DFT results

1. 4H-SiC (P63mc), Sc on Si's site next to interstitial H, 4H polytype, charge -2, Cs symmetry, local vibrational mode: the 3rd highest of 3: r²SCAN proportion of the vibrational mode's kinetic energy localised on the hydrogen of the defect 0.90, kinetic energy fraction of the mode localized on the larger contributor of the 2 C neighbors at 2.24 Å from the defect H 0.03, fraction of the mode's kinetic energy on a C atom 2.24 Å from the defect's H atom (smaller fraction of 2 such atoms) 0.03, inclination to the c axis of the motion of the hydrogen atom in the defect 90 degrees
2. Si–O bond-breaking reaction with two HF in aqueous etching of SiO2, modeled by the Si(OH)3-OSiH3 cluster, 3 extra explicit H2O, [preassociated etchant] = 1 M, associative mechanism: LC-ωPBE-D3(BJ)/SMD//B3LYP-D4 (remark: this method missed its lab check; in ωB97M-V/SMD it lies below a neighboring minimum, so is no barrier from that side) free energy of the third transition state (Si-O bond breaking) with respect to the isolated reactants at 25 °C 47.0 kJ mol⁻¹
3. monoclinic hafnia, H-C pair (H_i–C_O), charge +3, at a 3-fold site of O, C1 symmetry, local vibrational mode: the 4th highest of 5: r²SCAN (remark: its lab check passed, but had no case like this) harmonic frequency 960 cm-1, harmonic vibrational wavenumber after ¹²C → ¹³C isotopic substitution of the defect's C 938 cm-1, ¹⁸O-labelled mode wavenumber in the harmonic approximation (label replacing one ¹⁶O at 1.43 Å from the C of the defect) 946 cm-1
4. wurtzite Al0.67Sc0.33N doped with Zn on 18.8% of cation sites and charge-compensated by vacancies on 6.25% of the N sites, cell and ions relaxed to zero stress, single Al23Sc16Zn9N45 SQS cell: GGA-PBEsol (remark: not checked against measurements) cell parameter a 3.340 Å, c-axis lattice constant 4.942 Å
5. layered hexagonal Ga0.75Sc0.25N alloyed with Y (16.7% of the cation sublattice), flat layers imposed, cell and ions relaxed to zero stress, single Ga28Sc12Y8N48 SQS cell: r²SCAN+rVV10 effective coordination number (ECN) of Ga 3.8, mean Ga bond length 2.006 Å, effective coordination number (ECN) of Y 4.7, mean Y bond length 2.253 Å, effective coordination number (ECN) of Sc 4.6, mean Sc bond length 2.137 Å
6. V_O near the a-ZrO2/a-Al2O3 interface, a-Al2O3 side, 2.0 Å from interface 2, local coordination 3 Al + 1 Zr, Fermi level at the valence band maximum of a-ZrO2, O2 molecule reference: HSE (remark: one site in one model; not checked against measurements) ΔH_f (q = 0) 6.09 eV
7. the reaction Ti(C2H4)Br3* → TiBr3* + C2H4* on Al-terminated Al3Ti(110): rev-vdW-DF2 TS Ti···C distance (bond cleavage) 3.83 Å, TS imaginary mode frequency with a frozen slab (absolute value) 62 cm-1, q_ads(TS), net Bader charge -2.19 e, change in forward activation energy on including zero-point energy -0.02 eV
8. reaction Mo(PhEt)2* + O* → Mo(cyclo[C(CHCH3)CHCHCHCHCH])(PhEt)* + OH* on Mo(321), PhEt: ethylbenzene: rev-vdW-DF2 (remark: this method missed its lab check; the barrier may be too low, as DFT didn't follow the whole path) activation energy relative to the separately adsorbed reactants 1.41 eV
9. ScCp3 adsorbed on bare Cu(111), coverage 1.14 per nm², intact: r²SCAN+rVV10 (remark: this method missed its lab check; partly dissociated, with a bond stretched by over 18%) adsorption energy (negative if bound) -1.29 eV
10. CH3CN adsorbed on the Al/Ni-terminated NiAl(110) surface: rev-vdW-DF2 nearest surface Al distance from adsorbate C 2.10 Å, nearest surface Ni distance from adsorbate C 2.17 Å, nearest surface Al distance from adsorbate N 1.83 Å, nearest surface Ni distance from adsorbate N 2.01 Å, C–H bond length in the adsorbate 1.10 Å, C-C bond length of the adsorbed species 1.51 Å
11. otherwise clean Al0.5Ga0.5N(10-10), reaction NH3(g) + CH3* → NH2* + CH4(g) (exchange with a surface group; the molecule's H atom bonds to the surface group's C atom, and the rest of the molecule stays on the surface) at a surface Ga atom, a neighbouring N bears H, 1.27 nm² cell: ωB97M-V//r²SCAN+rVV10 (remark: not checked against measurements; one random arrangement of the alloy) E_ads before reaction (negative = bound) -1.58 eV, overall reaction energy, from separated reactants to separated products -0.42 eV, reaction energy excluding product desorption (separated reactants to adsorbed products) -0.74 eV, desorption energy of the gaseous product 0.32 eV
12. dissociation of SiI2N(C(CH3)(NCH(CH3)2))(CH(CH3)2)* into SiIN(C(CH3)(NCH(CH3)2))(CH(CH3)2)* and I* on Ni/Si-terminated NiSi(111): r²SCAN+rVV10//rev-vdW-DF2 (remark: the same calculation in rev-vdW-DF2 missed its lab check; the saddle has no imaginary mode on a rigid slab; close to its periodic image, so may depend on the cell's size) E_a from the adsorbed reactant 0.04 eV
13. reduced-density amorphous InGaZnO4 (ρ = 5.53 g cm⁻³), O atom (neighbours Ga at 2.10 Å (which has 4 O), In at 2.13 Å (5 O), In at 2.13 Å (6 O), In at 2.19 Å (6 O); 3.84 Å from the defect) at interstitial H (charge -1; as H on metal; nearest metals Ga at 1.7 Å, Zn at 1.8 Å, Zn at 2.1 Å, Zn at 3.3 Å and Ga at 3.7 Å): r²SCAN (remark: such values missed their lab check; a learned potential made the glass; usually not the lowest form at this charge; includes a lasting rearrangement of the glass) ¹⁷O quadrupole coupling constant (C_Q) -1.88 MHz, electric field gradient asymmetry parameter 0.51
14. gas-phase reaction MnF2 → MnF + F: PBE0-D3(BJ) Mn-F bond length to the leaving ligand in the reactant 1.787 Å, cumulative Wiberg-Mayer bond order of the leaving ligand to the remaining fragment 0.52, relaxed force constant of the bond that breaks 372 N/m, Bader fragment charge of the leaving ligand before dissociation -0.75 e, electronic dissociation energy to unrelaxed fragments 532 kJ mol⁻¹
15. the gas-phase reaction Zr(NMe2)3(OPh) → Zr(NMe2)3 + OPh: a collision-limit estimate on CCSD(T)//PBE0-D3(BJ) (remark: not checked against measurements) log10 of an upper bound on the high-pressure rate constant in s⁻¹ at 200 °C -28.5, log10 of an upper bound on the high-pressure rate constant in s⁻¹ at 300 °C -20.2, log10 of an upper bound on the high-pressure rate constant in s⁻¹ at 400 °C -14.3
16. Hf in place of Ga at the 180° domain wall on (10-10) in wurtzite GaN, the zigzag inversion boundary IDB*, charge +1, one defect per 99 Å² of wall, wall moving held flat: PBEsol on r²SCAN+rVV10 geometries (remark: not checked against measurements) ΔE‡ for motion of the undefected domain wall, same area of wall 3.305 eV